niobium monohydride in I4/mmm, #139, biaxial ε∥ = +0.75%, (001) plane by r2SCAN meta-GGA -> strain perpendicular to the (001) plane -0.596 %
ordered NaAgSe0.25S0.25Te0.5 in I4mm, #107, biaxial ε∥ = +1.2%, (001) plane by r2SCAN meta-GGA -> strain perpendicular to the (001) plane -1.036 %
NdAlGe in I41md, -1.2% biaxial strain in the (001) plane by DFT-LDA -> strain perpendicular to the (001) plane 0.766 %
ordered LaScSn0.5Si0.5 in I4mm, #107, biaxial ε∥ = +1%, (001) plane by DFT (PBEsol) -> strain perpendicular to the (001) plane -0.660 %
Ga2PSb in P-4m2, +2% biaxial strain in the (001) plane by DFT (PBEsol) -> strain perpendicular to the (001) plane -1.777 %
PbSnSeTe in P4/mmm, #123, biaxial ε∥ = -1.5%, (001) plane by DFT (PBE) -> strain perpendicular to the (001) plane 0.206 %
CuInF4 in C2/m, #12, biaxial ε∥ = -0.8%, (001) plane by DFT (PBEsol) -> strain perpendicular to the (001) plane 0.479 %
pre-perovskite lead titanate in I4/m, #87, biaxial ε∥ = +3%, (001) plane by DFT (PBE) -> strain perpendicular to the (001) plane -1.460 %
Fe3CoPtNi in P4mm, #99, biaxial ε∥ = -0.5%, (001) plane by DFT (PBEsol) -> strain perpendicular to the (001) plane 0.721 %
Ga6Se7 in P21/m, +1.5% biaxial strain in the (001) plane by DFT (PBEsol) -> strain perpendicular to the (001) plane -1.500 %
LaRu2Cd2B in P4/mmm, #123, biaxial ε∥ = +3%, (001) plane by DFT (PBEsol) -> strain perpendicular to the (001) plane -2.623 %
Pt5TlSi in P4/mmm, +1.5% biaxial strain in the (001) plane by DFT (PBEsol) -> strain perpendicular to the (001) plane -1.630 %
La3Ti2N3O4 in I-4m2, -3% biaxial strain in the (001) plane by DFT (PBEsol) -> strain perpendicular to the (001) plane 3.073 %
Ni6GeSi in P4/mmm, +1% biaxial strain in the (001) plane by DFT (PBEsol) -> strain perpendicular to the (001) plane -1.062 %
Ni2Ag3Cu2Ga in Pmmm, #47, biaxial ε∥ = -2%, (001) plane by DFT (PBE) (remark: doubtful) -> strain perpendicular to the (001) plane 2.968 %
defect chalcopyrite zinc gallium selenide in I-4, #82, biaxial ε∥ = +3%, (001) plane by DFT (PBE) -> strain perpendicular to the (001) plane -2.871 %
W2Si3C5 in I-4m2, #119, biaxial ε∥ = -3%, (001) plane by r2SCAN meta-GGA -> strain perpendicular to the (001) plane 2.757 %
BaPb2Sn3O9 in P4/mmm, #123, biaxial ε∥ = +3%, (001) plane by DFT (PBE) -> strain perpendicular to the (001) plane -1.762 %
PbSn5O6 in P4mm, #99, biaxial ε∥ = +3%, (001) plane by rev-vdW-DF2 -> strain perpendicular to the (001) plane -2.872 %
Li3Cr2Zn3 in P4mm, #99, biaxial ε∥ = +0.5%, (001) plane by DFT (PBE) -> strain perpendicular to the (001) plane -0.728 %
Ag2Cd in I4/mmm, #139, biaxial ε∥ = +1.5%, (001) plane by DFT (PBEsol) -> strain perpendicular to the (001) plane -1.927 %
paramelaconite (Cu4O3), biaxial ε∥ = -1.5%, (001) plane by DFT (PBE) -> strain perpendicular to the (001) plane 1.544 %
Mg7La in P4/mmm, #123, biaxial ε∥ = +1%, (001) plane by DFT (PBEsol) -> strain perpendicular to the (001) plane -1.135 %
ordered In0.8Ga0.2P0.2As0.8 in I4mm, #107, biaxial ε∥ = +2.25%, (001) plane by DFT (PBE) -> strain perpendicular to the (001) plane -1.100 %